1. a-In–Ga–Zn–O with cation ratio In:Ga:Zn = 10:1:1, O atom (neighbours In at 2.06 Å (which has 5 O), In at 2.08 Å (4 O), In at 2.11 Å (5 O); 2.64 Å from the defect) at interstitial H (charge -1; as H on metal; nearest metals In at 1.9 Å, In at 2.2 Å, In at 2.6 Å, In at 3.2 Å and In at 3.3 Å): LAK ΔSCF on r²SCAN geometries (remark: not checked against measurements; a learned potential made the glass; usually not the lowest form at this charge; without the cell's charged background, about 0.2 eV higher per unit of positive charge) O 1s chemical shift in binding energy, referenced to the average of all O sites in the defect-free film -0.38 eV
2. the reaction RuO(tmm)* → Ru(tmm)* + O* on Ru(10-11), tmm: trimethylenemethane: harmonic transition-state theory on rev-vdW-DF2 (remark: this method missed its lab check on barriers) log10 k_fwd (s⁻¹) at 200 °C 7.2, log10 k_fwd (s⁻¹) at 300 °C 8.2, log10 k_fwd (s⁻¹) at 400 °C 8.9, common logarithm of the rate constant of the back reaction in s⁻¹ per site, at 300 °C and unit coverages 7.1